DFT results

Q: What does r2SCAN+rVV10 give for Sr5Bi3F in I4/mcm?
A: The me* (∥ ab) is 0.14 m_e and the electron effective mass along [001] is 0.13 m_e.

Q: What does r²SCAN give for monoclinic La2Te4O11 in C2/c?
A: The me* at 14° from c is 1.2 m_e, the me* along b is 3.9 m_e and the electron eff. mass (14° off the (100) normal) is 4.5 m_e.

Task: estimate the r²SCAN result for tetragonal Li2EuGeS4 in I-42m.
Answer: me* (∥ ab) 0.52 m_e and electron effective mass along [001] 0.42 m_e

Task: estimate the r2SCAN+rVV10 result for trigonal CsHgScBr6 in P312.
Answer: me* (∥ ab) 0.79 m_e and electron effective mass along [001] 3.6 m_e

Q: What does r2SCAN+rVV10 give for AgCuHgI4 in P222?
A: The me*[100] is 0.27 m_e, the me* along b is 0.29 m_e and the electron effective mass along [001] is 0.29 m_e.

Task: estimate the r2SCAN+U result for monoclinic NiWO4 in P2/c.
Answer: electron effective mass along [001] 1.4 m_e, me* along b 3.2 m_e and me*[100] 20 m_e

Q: What does r²SCAN give for LiLa3SiS7 in P63?
A: The me* (∥ ab) is 1.6 m_e and the electron effective mass along [001] is 0.66 m_e.

Q: What does r2SCAN+rVV10 give for orthorhombic SrAuScTe3 in Pnma?
A: The me* along b is 0.41 m_e, the me*[100] is 1.8 m_e and the electron effective mass along [001] is 4.7 m_e.

Task: estimate the r2SCAN+U result for rhombohedral ZnMnIn2O6 in R3.
Answer: me* (∥ ab) 1.8 m_e and electron effective mass along [001] 1.2 m_e

Task: estimate the r2SCAN+rVV10 result for orthorhombic SrY2S4 in Cmcm.
Answer: me*[100] 0.30 m_e, me* along b 0.70 m_e and electron effective mass along [001] 1.4 m_e

Task: estimate the r²SCAN result for Ba3Lu4O9 in R32.
Answer: me* (∥ ab) 1.9 m_e and electron effective mass along [001] 0.93 m_e

Q: What does r²SCAN give for Cr2TiS4 in Cm?
A: The me* at 6° from c is 2.0 m_e, the me* along b is 2.1 m_e and the electron eff. mass (6° off the (100) normal) is 4.5 m_e.

Task: estimate the r2SCAN+U+rVV10 result for monoclinic TlAgMnBr4 in P21/m.
Answer: electron effective mass me* at 2° to [10−1] 0.41 m_e, me* along b 0.46 m_e and electron effective mass me* at 20° to [101] 1.0 m_e

Q: What does r2SCAN+rVV10 give for monoclinic C13H16O4S2 in P21?
A: The me* along b is 4.0 m_e.

Q: What does r2SCAN+rVV10 give for tetragonal RbK2MnS4 in I-42m?
A: The me* (∥ ab) is 2.4 m_e and the electron effective mass along [001] is 8.6 m_e.

Q: What does r2SCAN+rVV10 give for monoclinic LiAlP2Se6 in C2?
A: The effective mass of electrons at an angle of 8° to the crystallographic a axis is 0.58 m_e, the me* along b is 0.81 m_e and the electron mass 8° off the ab-plane normal is 4.8 m_e.

Task: estimate the r2SCAN+rVV10 result for monoclinic ordered K0.5Li0.5PuCl4 in P2/m.
Answer: me* along b 37 m_e

Q: What does r2SCAN+rVV10 give for orthorhombic K7NbP4 in Pmn21?
A: The electron effective mass along [001] is 2.4 m_e, the me* along b is 4.7 m_e and the me*[100] is 5.3 m_e.

Q: What does r²SCAN give for orthorhombic SrDy2S4 in Pnma?
A: The me* along b is 0.32 m_e, the electron effective mass along [001] is 0.68 m_e and the me*[100] is 1.1 m_e.

Task: estimate the r2SCAN+rVV10 result for orthorhombic RbTl3I4 in Cmmm.
Answer: me*[100] 0.26 m_e, electron effective mass along [001] 0.28 m_e and me* along b 0.84 m_e

Q: What does r2SCAN+rVV10 give for triclinic C6H3KN8O9 in P-1?
A: The electron eff. mass (6° off the (100) normal) is 3.9 m_e, the electron effective mass me* at 8° to [01−1] is 9.1 m_e and the electron effective mass me* at 18° to [011] is 25 m_e.

Q: What does r²SCAN give for tetragonal Nd2Zr2O5S2 in I4/mmm?
A: The me* (∥ ab) is 0.41 m_e and the electron effective mass along [001] is 30 m_e.

Task: estimate the r²SCAN result for tetragonal LaSF in P4/nmm.
Answer: me* (∥ ab) 0.39 m_e and electron effective mass along [001] 1.1 m_e

Task: estimate the r2SCAN+U result for Fe2ScTiO6 in R3.
Answer: me* (∥ ab) 14 m_e and electron effective mass along [001] 4.8 m_e